Simulation summary

[DFT-PBEsol] Mg₆Cd₁₅SbTe₂₀ (Cm, monoclinic) (remark: doubtful: the moment doesn't fit the electron count, so bands are partly filled on this k-mesh): theoretical max. energy gap near E_F = 0.626 eV, theoretical occupied-unoccupied gap = 0.000 eV
[DFT-PBEsol] Ti₂VGe₆ (C222, orthorhombic): Debye temperature from elastic wave velocities = 512.7 K
[DFT (r2SCAN)] W₃Al (Pm-3n, cubic), In_Al defect, site fraction 1/8: energy of substitution = 1.97 eV
[DFT (r2SCAN)] La₆Co₂Pd(11-20) surface (P-31m, trigonal), 3.5 Å thick film: theoretical energy band gap = 0.00 eV
[DFT (r2SCAN)] TaNbRu6 (P4/mmm): average DOS within approximately ±0.4 eV of the Fermi level = 1.055 states/eV per atom, energy relative to the composition-weighted average of NbRu₃ and TaRu₃ in their Pm-3m forms = -0.681 meV/atom
[DFT (r2SCAN)] Ga5BAs6 (Cm): a-axis lattice constant = 20.28 Å, lattice parameter b = 3.907 Å, cell length c = 6.782 Å
[PET-OMat-S (machine-learned potential)] Ag₃Cu₂(110) surface (P4/mmm, tetragonal), 8.0 Å thick film: surface energy per unit area = 0.96 J m-2
[TASK] Ba6Ni5O15 (R32): maximum atom-resolved spin moment = 1.646 μ_B
[DFT (r2SCAN)] Hf₂Ga₂Al (Fdd2, orthorhombic), neutral Al_Hf defect, 30 atoms/cell: average DOS within approximately ±0.4 eV of the Fermi level = 0.425 states/eV per atom
[DFT-PBEsol] HAlSO₅ (C2/c, monoclinic), neutral Hᵢ defect, 32 atoms/cell (remark: doubtful: the cell's symmetry or starting geometry may have kept it from a lower structure): maximum atomic displacement in the host lattice = 0.523 Å
[DFT (r2SCAN)] LaTaO₄(001) surface (I4₁/a, tetragonal), 11.5 Å thick film: surface energy per unit area = 0.84 J m-2
[DFT (r2SCAN)] SrMg₂YAu₄ (R-3m, rhombohedral), neutral V_Mg defect, pure-element reservoirs, 32-atom supercell (remark: doubtful): formation enthalpy = 1.31 eV
[r²SCAN+D3(BJ)-ATM] β1-Cu3Al (Fm-3m), V substituting for Cu (next to 4 Al and 4 Cu), 1 in 24: average DOS within approximately ±0.4 eV of the Fermi level = 0.282 states/eV per atom, spin polarization near E_F = -9.18 %, total magnetic moment per cell = 2.962 μ_B, maximum atom-resolved spin moment = 2.257 μ_B
[DFT-PBEsol] PtAl₃ (Pnma, orthorhombic) (remark: doubtful): average DOS within approximately ±0.4 eV of the Fermi level = 0.242 states/eV per atom
[DFT-PBEsol] Ag₂Cr₂SiS₆(010) surface (C2/m, monoclinic), 15.4 Å thick film (remark: not the ground state): VBM depth below vacuum = 5.04 eV
[DFT (LDA)] wurtz-stannite Cu₂ZnSiS₄, Sn_Cu defect, site fraction 1/8 (remark: doubtful: it includes the strain energy of another functional's geometry): energy of substitution = 2.98 eV
[HISS] CrAu₈Ag₂(100) surface (P-1, triclinic), 9.8 Å thick film (remark: not the ground state): average DOS within approximately ±0.2 eV of the Fermi level = 0.270 states/eV per atom, spin polarization near E_F = -2.06 %, maximum atom-resolved spin moment = 4.164 μ_B
[r²SCAN+D3(BJ)-ATM] In3Ga2Al3As8 (P222), neutral In vacancy (site 2 of 3), 32-atom cell, from the pure elements: formation enthalpy = 3.98 eV
[rVV10] Sb2STe2 (R-3m): isotropic shear modulus μ (Hill approximation) = 20.58 GPa, VRH-averaged elastic modulus E = 51.80 GPa, stiffness matrix element C11 = 80.14 GPa, stiffness matrix element C12 = 21.87 GPa, stiffness matrix element C13 = 22.79 GPa, stiffness matrix element C33 = 41.64 GPa
[DFT-PBEsol] Ca5Ge3O (Fmmm), In substituting for Ge (site 3 of 3), 1 in 12: a-axis lattice constant = 10.86 Å, lattice parameter b = 10.97 Å, cell length c = 14.57 Å, average distance from the impurity site to its closest neighbour = 2.620 Å, relative variation of the volume per atom = 1.305 %
[HISS] Nb₂CuAl₃ (P6₃/mmc, hexagonal): average DOS within approximately ±0.4 eV of the Fermi level = 0.185 states/eV per atom
[PBEsol+DMFT] TiMnCu₄Ga₂ (P4/mmm, tetragonal): maximum long-time d-shell magnetic moment in the paramagnetic phase = 3.498 μ_B, highest instantaneous on-site magnetic moment of the d electrons = 3.638 μ_B
[DFT-PBEsol] AgBSe2, neutral Se vacancy (4-fold site) in a sheet, 32-atom cell, from the pure elements: formation enthalpy = 1.96 eV
[HSE06+D3(BJ)] LaHCl₂ (R3m, rhombohedral): theoretical max. energy gap near E_F = 5.647 eV, theoretical occupied-unoccupied gap = 5.647 eV